| Compound | Symmetry | Case | Theory | Remark | Result |
|---|---|---|---|---|---|
| WAu₃ | Pmmn | uniaxial strain ∥ [010]: +0.75% | HSE12 | - | density of states within about 0.2 eV of the Fermi energy 0.703 states/eV per atom |
| LiCuAg₃Zn₄ | Imm2 | - | HSE06 hybrid DFT | - | density of states within about 0.2 eV of the Fermi energy 0.230 states/eV per atom |
| NiTlS | C2/m | - | vdW-DF-cx | doubtful: the average over energy may be far from the value at the Fermi level itself, and can even change the other way | density of states within about 0.2 eV of the Fermi energy 0.430 states/eV per atom |
| AlMo₅ | Cmmm | biaxially strained by +1.5% in the (010) plane, cell otherwise fixed | HSE06 hybrid DFT | - | density of states within about 0.2 eV of the Fermi energy 0.678 states/eV per atom; E(ε) − E(0) 11.64 meV/atom; ⟨σ∥⟩ (tension positive) 7.708 GPa |
| Pt₂Sn₃ | P2₁/m | +1.5% (010) biaxial strain | r2SCAN meta-GGA | - | density of states within about 0.2 eV of the Fermi energy 0.347 states/eV per atom; ⟨σ∥⟩ (tension positive) 1.401 GPa |
| Co3In2 | P-3m1 | - | DFT (PBEsol) | - | density of states within about 0.2 eV of the Fermi energy 1.213 states/eV per atom; spin polarization near the Fermi level -49.04 %; GH 32.71 GPa; Hill-averaged Young's modulus 90.26 GPa; elastic tensor component C11 181.0 GPa; elastic tensor component C12 131.6 GPa |
| GdZrSb | I4/mmm | at p = 4 GPa | DFT (PBEsol) | - | density of states within about 0.2 eV of the Fermi energy 0.917 states/eV per atom; spin polarization near the Fermi level -24.72 %; largest single-site spin moment (m_max) 6.919 Bohr magnetons |
| PdTe₅ | C2/m | +2% (001) biaxial strain | WC | - | density of states within about 0.2 eV of the Fermi energy 0.170 states/eV per atom |
| Ti₂MnCoSb₂ | R3m | - | DFT-LDA | - | density of states within about 0.2 eV of the Fermi energy 0.932 states/eV per atom; spin polarization near the Fermi level -71.11 %; largest single-site spin moment (m_max) 1.708 Bohr magnetons |
| Cr₃Ir₄ | I4/mmm | - | r2SCAN meta-GGA | - | density of states within about 0.2 eV of the Fermi energy 0.898 states/eV per atom |
| TiCu₂Al | P6₃/mmc | +0.75% (0001) biaxial strain | revTPSS | - | density of states within about 0.2 eV of the Fermi energy 0.423 states/eV per atom |
| VCu₈ | I4/mmm | - | HSE06 hybrid DFT | not the ground state | density of states within about 0.2 eV of the Fermi energy 0.284 states/eV per atom; spin polarization near the Fermi level 2.07 %; largest single-site spin moment (m_max) 2.379 Bohr magnetons |
| Rh₄NiCu | P3m1 | - | SCAN | doubtful: the cell isn't fully relaxed | density of states within about 0.2 eV of the Fermi energy 1.164 states/eV per atom; spin polarization near the Fermi level -3.86 %; largest single-site spin moment (m_max) 1.006 Bohr magnetons |
| PtTi2Se2Te4 | P-6m2 | - | mBEEF | - | density of states within about 0.2 eV of the Fermi energy 0.548 states/eV per atom |
| Hf2Pt2Co2ZnGa | P-4m2 | at 1.5 GPa | vdW-DF2 | - | density of states within about 0.2 eV of the Fermi energy 0.656 states/eV per atom; spin polarization near the Fermi level -19.94 %; largest single-site spin moment (m_max) 0.974 Bohr magnetons |
| SrNiRuGe₂ | I4̄m2 | biaxially strained by +1.6% in the (100) plane, cell otherwise fixed | SCAN | - | density of states within about 0.2 eV of the Fermi energy 0.331 states/eV per atom |